Task: estimate the r2SCAN + spin-orbit coupling result for free holes in MgGeF6 (space group Fm-3m).
Answer: Seebeck coefficient at 300 K (doping 1e+18 per cm³) 814 μV/K, Seebeck coefficient at 300 K (doping 1e+19 per cm³) 616 μV/K, Seebeck coefficient at 300 K (doping 1e+20 per cm³) 418 μV/K and Seebeck coefficient at 300 K (doping 1e+21 per cm³) 221 μV/K

Q: What does r2SCAN + spin-orbit coupling give for conduction-band electrons in As2SO6 (space group P21212)?
A: The Seebeck coefficient at 300 K (doping 1e+18 per cm³) is -626 μV/K, the Seebeck coefficient at 300 K (doping 1e+19 per cm³) is -430 μV/K, the Seebeck coefficient at 300 K (doping 1e+20 per cm³) is -251 μV/K and the Seebeck coefficient at 300 K (doping 1e+21 per cm³) is -113 μV/K.

Q: What does r2SCAN + spin-orbit coupling give for conduction-band electrons in ZnS (space group P3m1)?
A: The Seebeck coefficient at 300 K (doping 1e+18 per cm³) is -286 μV/K, the Seebeck coefficient at 300 K (doping 1e+19 per cm³) is -113 μV/K and the Seebeck coefficient at 300 K (doping 1e+20 per cm³) is -27 μV/K.

Q: What does r2SCAN + spin-orbit coupling give for electrons in rock-salt SnS (space group Fm-3m) (remark: The undoped crystal's own electrons and holes change the coefficient by 10 μV/K or more up to 10¹⁹ per cm³ at 300 K, up to 10²⁰ at 600 K and up to 10²⁰ at 900 K, and the second set's often at heavier doping and lower temperature too. Those values hang on the gap, and on giving electrons and holes the same relaxation time. r2SCAN usually makes a gap too narrow. HSE06 gives these bands a gap of 0.15 eV)?
A: The Seebeck coefficient at 300 K (doping 1e+18 per cm³) is -149 μV/K, the Seebeck coefficient at 300 K (doping 1e+19 per cm³) is -252 μV/K, the Seebeck coefficient at 300 K (doping 1e+20 per cm³) is -92 μV/K and the Seebeck coefficient at 300 K (doping 1e+21 per cm³) is -25 μV/K.

Q: What does HSE06 + spin-orbit coupling give for electrons in WMoS4 (space group P-3m1)?
A: The Seebeck coefficient at 300 K (doping 1e+18 per cm³) is -543 μV/K, the Seebeck coefficient at 300 K (doping 1e+19 per cm³) is -346 μV/K, the Seebeck coefficient at 300 K (doping 1e+20 per cm³) is -160 μV/K and the Seebeck coefficient at 300 K (doping 1e+21 per cm³) is -57 μV/K.

Task: estimate the HSE06 + spin-orbit coupling result for free holes in InSeS (space group P21/c).
Answer: Seebeck coefficient at 300 K (doping 1e+18 per cm³) 574 μV/K, Seebeck coefficient at 300 K (doping 1e+19 per cm³) 376 μV/K, Seebeck coefficient at 300 K (doping 1e+20 per cm³) 184 μV/K and Seebeck coefficient at 300 K (doping 1e+21 per cm³) 67 μV/K

Task: estimate the HSE06 + spin-orbit coupling result for conduction-band electrons in Zn3BeSe4 (space group P-43m).
Answer: Seebeck coefficient at 300 K (doping 1e+18 per cm³) -263 μV/K, Seebeck coefficient at 300 K (doping 1e+19 per cm³) -100 μV/K and Seebeck coefficient at 300 K (doping 1e+20 per cm³) -26 μV/K

Task: estimate the r2SCAN + spin-orbit coupling result for conduction-band electrons in BaMoO4 (space group I41/amd).
Answer: Seebeck coefficient at 300 K (doping 1e+18 per cm³) -509 μV/K, Seebeck coefficient at 300 K (doping 1e+19 per cm³) -313 μV/K, Seebeck coefficient at 300 K (doping 1e+20 per cm³) -136 μV/K and Seebeck coefficient at 300 K (doping 1e+21 per cm³) -35 μV/K

Q: What does HSE06 + spin-orbit coupling give for holes in PdAs2 (space group Pa-3)?
A: The Seebeck coefficient at 300 K (doping 1e+18 per cm³) is 14 μV/K, the Seebeck coefficient at 300 K (doping 1e+19 per cm³) is 15 μV/K, the Seebeck coefficient at 300 K (doping 1e+20 per cm³) is 18 μV/K and the Seebeck coefficient at 300 K (doping 1e+21 per cm³) is 36 μV/K.

Task: estimate the r2SCAN + spin-orbit coupling result for free holes in Mg2Ga2Se5 (space group P-3m1) (remark: The undoped crystal's own electrons and holes change the coefficient by 10 μV/K or more up to 10¹⁸ per cm³ at 900 K, and the second set's often at heavier doping and lower temperature too. Those values hang on the gap, and on giving electrons and holes the same relaxation time. r2SCAN usually makes a gap too narrow. HSE06 gives these bands a gap of 1.24 eV).
Answer: Seebeck coefficient at 300 K (doping 1e+18 per cm³) 468 μV/K, Seebeck coefficient at 300 K (doping 1e+19 per cm³) 271 μV/K, Seebeck coefficient at 300 K (doping 1e+20 per cm³) 103 μV/K and Seebeck coefficient at 300 K (doping 1e+21 per cm³) 64 μV/K

Q: What does HSE06 + spin-orbit coupling give for holes in Pb3O4 (space group P42/mbc)?
A: The Seebeck coefficient at 300 K (doping 1e+18 per cm³) is 642 μV/K, the Seebeck coefficient at 300 K (doping 1e+19 per cm³) is 444 μV/K, the Seebeck coefficient at 300 K (doping 1e+20 per cm³) is 254 μV/K and the Seebeck coefficient at 300 K (doping 1e+21 per cm³) is 91 μV/K.

Task: estimate the HSE06 + spin-orbit coupling result for free holes in AgAl3As2Se2 (space group P-4m2).
Answer: Seebeck coefficient at 300 K (doping 1e+18 per cm³) 526 μV/K, Seebeck coefficient at 300 K (doping 1e+19 per cm³) 339 μV/K, Seebeck coefficient at 300 K (doping 1e+20 per cm³) 189 μV/K and Seebeck coefficient at 300 K (doping 1e+21 per cm³) 73 μV/K

Q: What does HSE06 + spin-orbit coupling give for free holes in Ni2In-type SrH2?
A: The Seebeck coefficient at 300 K (doping 1e+18 per cm³) is 418 μV/K, the Seebeck coefficient at 300 K (doping 1e+19 per cm³) is 225 μV/K and the Seebeck coefficient at 300 K (doping 1e+20 per cm³) is 69 μV/K.

Task: estimate the HSE06 + spin-orbit coupling result for free holes in AgGe2As3 (space group Cc).
Answer: Seebeck coefficient at 300 K (doping 1e+18 per cm³) 36 μV/K, Seebeck coefficient at 300 K (doping 1e+19 per cm³) 52 μV/K, Seebeck coefficient at 300 K (doping 1e+20 per cm³) 66 μV/K and Seebeck coefficient at 300 K (doping 1e+21 per cm³) 15 μV/K

Q: What does HSE06 + spin-orbit coupling give for electrons in Hf2Ni2AlSb (space group I-42d)?
A: The Seebeck coefficient at 300 K (doping 1e+18 per cm³) is -479 μV/K, the Seebeck coefficient at 300 K (doping 1e+19 per cm³) is -291 μV/K, the Seebeck coefficient at 300 K (doping 1e+20 per cm³) is -143 μV/K and the Seebeck coefficient at 300 K (doping 1e+21 per cm³) is -36 μV/K.

Task: estimate the r2SCAN + spin-orbit coupling result for free holes in MgGa2Te4 (space group I-4).
Answer: Seebeck coefficient at 300 K (doping 1e+18 per cm³) 512 μV/K, Seebeck coefficient at 300 K (doping 1e+19 per cm³) 316 μV/K, Seebeck coefficient at 300 K (doping 1e+20 per cm³) 138 μV/K and Seebeck coefficient at 300 K (doping 1e+21 per cm³) 41 μV/K

Task: estimate the HSE06 + spin-orbit coupling result for free holes in Te (space group R-3).
Answer: Seebeck coefficient at 300 K (doping 1e+18 per cm³) 542 μV/K, Seebeck coefficient at 300 K (doping 1e+19 per cm³) 348 μV/K, Seebeck coefficient at 300 K (doping 1e+20 per cm³) 182 μV/K and Seebeck coefficient at 300 K (doping 1e+21 per cm³) 72 μV/K

Q: What does r2SCAN + spin-orbit coupling give for conduction-band electrons in ZrNI (space group R-3m) (remark: The undoped crystal's own electrons and holes change the coefficient by 10 μV/K or more up to 10¹⁸ per cm³ at 600 K and up to 10¹⁹ at 900 K, and the second set's often at heavier doping and lower temperature too. Those values hang on the gap, and on giving electrons and holes the same relaxation time. r2SCAN usually makes a gap too narrow. HSE06 gives these bands a gap of 1.07 eV)?
A: The Seebeck coefficient at 300 K (doping 1e+18 per cm³) is -582 μV/K, the Seebeck coefficient at 300 K (doping 1e+19 per cm³) is -383 μV/K, the Seebeck coefficient at 300 K (doping 1e+20 per cm³) is -186 μV/K and the Seebeck coefficient at 300 K (doping 1e+21 per cm³) is -32 μV/K.

Q: What does r2SCAN + spin-orbit coupling give for free holes in NaCu3Te2 (space group R-3m) (remark: The undoped crystal's own electrons and holes change the coefficient by 10 μV/K or more up to 10¹⁸ per cm³ at 600 K and up to 10¹⁹ at 900 K, and the second set's often at heavier doping and lower temperature too. Those values, of which some even have their sign reversed, hang on the gap, and on giving electrons and holes the same relaxation time. r2SCAN usually makes a gap too narrow. HSE06 gives these bands a gap of 0.79 eV)?
A: The Seebeck coefficient at 300 K (doping 1e+18 per cm³) is 399 μV/K, the Seebeck coefficient at 300 K (doping 1e+19 per cm³) is 213 μV/K, the Seebeck coefficient at 300 K (doping 1e+20 per cm³) is 80 μV/K and the Seebeck coefficient at 300 K (doping 1e+21 per cm³) is 57 μV/K.

Q: What does r2SCAN + spin-orbit coupling give for conduction-band electrons in CuGa2AsTe2 (space group I-4m2) (remark: The undoped crystal's own electrons and holes change the coefficient by 10 μV/K or more up to 10¹⁸ per cm³ at 600 K and up to 10¹⁹ at 900 K, and the second set's often at heavier doping and lower temperature too. Those values hang on the gap, and on giving electrons and holes the same relaxation time. r2SCAN usually makes a gap too narrow. HSE06 gives these bands a gap of 0.77 eV)?
A: The Seebeck coefficient at 300 K (doping 1e+18 per cm³) is -184 μV/K, the Seebeck coefficient at 300 K (doping 1e+19 per cm³) is -151 μV/K and the Seebeck coefficient at 300 K (doping 1e+20 per cm³) is -92 μV/K.

Task: estimate the r2SCAN + spin-orbit coupling result for conduction-band electrons in ThRh2 (space group P63/mmc) (remark: The undoped crystal's own electrons and holes change the coefficient by 10 μV/K or more up to 10²¹ per cm³ at 300 K, up to 10²¹ at 600 K and up to 10²¹ at 900 K, and the second set's often at heavier doping and lower temperature too. Those values hang on the overlap, and on giving electrons and holes the same relaxation time. HSE06 gives these bands no gap).
Answer: Seebeck coefficient at 300 K (doping 1e+18 per cm³) -5 μV/K, Seebeck coefficient at 300 K (doping 1e+19 per cm³) -5 μV/K, Seebeck coefficient at 300 K (doping 1e+20 per cm³) -6 μV/K and Seebeck coefficient at 300 K (doping 1e+21 per cm³) -7 μV/K

Q: What does HSE06 + spin-orbit coupling give for free holes in CuAlTe2 (space group Pm)?
A: The Seebeck coefficient at 300 K (doping 1e+18 per cm³) is 386 μV/K, the Seebeck coefficient at 300 K (doping 1e+19 per cm³) is 201 μV/K, the Seebeck coefficient at 300 K (doping 1e+20 per cm³) is 86 μV/K and the Seebeck coefficient at 300 K (doping 1e+21 per cm³) is 42 μV/K.

Q: What does HSE06 + spin-orbit coupling give for electrons in MgSc2S4 (space group Fd-3m)?
A: The Seebeck coefficient at 300 K (doping 1e+18 per cm³) is -415 μV/K, the Seebeck coefficient at 300 K (doping 1e+19 per cm³) is -225 μV/K, the Seebeck coefficient at 300 K (doping 1e+20 per cm³) is -89 μV/K and the Seebeck coefficient at 300 K (doping 1e+21 per cm³) is -45 μV/K.

Task: estimate the r2SCAN + spin-orbit coupling result for conduction-band electrons in PtSi3P2 (space group P1) (remark: The undoped crystal's own electrons and holes change the coefficient by 10 μV/K or more up to 10¹⁸ per cm³ at 900 K, and the second set's often at heavier doping and lower temperature too. Those values hang on the gap, and on giving electrons and holes the same relaxation time. r2SCAN usually makes a gap too narrow. HSE06 gives these bands a gap of 1.00 eV).
Answer: Seebeck coefficient at 300 K (doping 1e+18 per cm³) -368 μV/K, Seebeck coefficient at 300 K (doping 1e+19 per cm³) -182 μV/K, Seebeck coefficient at 300 K (doping 1e+20 per cm³) -61 μV/K and Seebeck coefficient at 300 K (doping 1e+21 per cm³) -45 μV/K